DFT results

compound & space group & case & theory & result \\
\hline
BaZnSn$_{3}$ & I4mm & - & r²SCAN & DOS within ~0.2 eV of E$_{F}$ 0.324 states/eV per atom \\
Sc$_{2}$CuIn$_{3}$ & P3m1 & - & HSE & DOS within ~0.2 eV of E$_{F}$ 0.176 states/eV per atom; G$_{Hill}$ 45.65 GPa; Hill Young's modulus E$_{H}$ 113.3 GPa; elastic tensor component C$_{11}$ 143.1 GPa; elastic tensor component C$_{12}$ 60.96 GPa; elastic tensor component C$_{13}$ 37.72 GPa \\
YbPd3B & Pm-3m & - & EV93 & DOS within ~0.2 eV of E$_{F}$ 0.728 states/eV per atom \\
Zr$_{2}$CrIr$_{2}$CuGa$_{2}$ & P-4m2 & - & DFT-LDA & DOS within ~0.2 eV of E$_{F}$ 0.541 states/eV per atom; spin polarization ratio near the Fermi energy -44.38 %; largest on-site spin moment 1.557 Bohr magnetons \\
C$_{3}$Si$_{7}$ & Cm & +1.6% equibiaxial strain in (001) & v2-sregTM & DOS within ~0.2 eV of E$_{F}$ 0.099 states/eV per atom \\
BaSrIrMg & R3m & -2.4% equibiaxial strain in (0001) & GGA-PBEsol & DOS within ~0.2 eV of E$_{F}$ 0.799 states/eV per atom; ΔE vs. the undeformed cell 11.06 meV per atom; average in-plane normal stress (+ tensile, − compressive) -2.123 GPa \\
MgLaIrGe$_{2}$ & I-4m2 & ε_[001] = +3.6%, uniaxial & DFT-LDA & DOS within ~0.2 eV of E$_{F}$ 0.509 states/eV per atom \\
Ti$_{2}$MnNi$_{2}$CoAl$_{2}$ & P-4m2 & - & HSE & DOS within ~0.2 eV of E$_{F}$ 0.346 states/eV per atom \\